| Crystal | Symmetry | System | measured | Theory | Remark | Result |
|---|---|---|---|---|---|---|
| Li2MgZnAs2 | P-4m2 | - | - | mBJ | doubtful | CBM effective mass 0.37 mₑ |
| Al4CN2O | I-42m | - | - | SCAN | - | formation enthalpy -1.58 eV atom⁻¹ |
| VAu2 | Immm | - | - | HSE | not the ground state; doubtful: it relaxed to a cell whose proportions differ from the given one's by over 8% | net magnetic moment μ 0.92 μB/atom |
| Li2PbSSe2 | Cmc21 | - | - | HLE16 | doubtful | one-third of the trace of the high-frequency dielectric tensor 5.321; mean long-wavelength refractive index 2.307 |
| ordered Ge0.375Si0.625 | R3m | +1.6% uniaxial strain along [0001], other dimensions held | - | GGA-PBEsol | without LO-TO splitting | highest phonon wavenumber at q = 0 (without LO–TO splitting) 480 cm^-1 |
| SiO2 | I-42d | +1% uniaxial strain along [110] | unstrained SiO2 (amorphous, vitreous silica): static permittivity = 3.8 (293 K) | r²SCAN | - | static εr 3.8 |
| ordered Ga0.5Al0.5Bi | I-42d | - | - | r²SCAN+D4 | - | cell volume per atom 31.8 Å^3/atom |
| ordered SnSe0.25Te0.75 | R-3m | - | - | r²SCAN | - | formation enthalpy -0.29 eV atom⁻¹ |
| LuCoPO | P4/nmm | +1.5% biaxial strain in the (001) plane | - | GGA-PBEsol | - | net magnetic moment μ 0.12 μB/atom |
| Nb2Si | I4/mcm | - | - | HSE | - | cell volume per atom 16.1 Å^3/atom |
| CdHg2Zn2Se5 | R3m | - | - | r²SCAN+D3(BJ) | - | cell volume per atom 26.1 Å^3/atom |
| SnSi5C6 | P3m1 | -2.4% biaxial strain in the (0001) plane, other dimensions held | - | AM05 | - | calculated Eg (direct) 2.256 eV |